DFT results

unsupported ultrathin film of alpha-phase Ga2O3 (corundum, R-3c) consisting of 3 cation layers parallel to (10-10), orientation given in the axes of a 5.0 × 5.0 × 13.4 Å cell, both faces clean | PBEsol on r2SCAN+rVV10 geometries (remark: not checked against measurements) | energy of the crystal that it was cut from relative to the bulk β (C2/m) phase: 24.7 meV per cation